First-principles data

We ran DFT (PBEsol) on Rh4Ni3Sn [I4/mmm] and found that its N(E) within ~0.4 eV of EF is 1.430 states/eV per atom, its spin polarization near EF is -4.72 % and its max. atomic spin moment ms is 0.429 μ_B.
When a Sn-for-Nb substitution (Sn_Nb) (next to 1 C and 5 N) in Ti5Nb3C2N6 [Pm, no. 6] (1 in every 6 substituted) is calculated with DFT (r2SCAN), the lattice parameter a is 5.320 Å, the b lattice parameter is 3.085 Å, the unit-cell parameter c is 10.15 Å, the average distance from the impurity site to the 6 nearest atoms is 2.188 Å and the relative variation of the volume per atom is 1.230 %.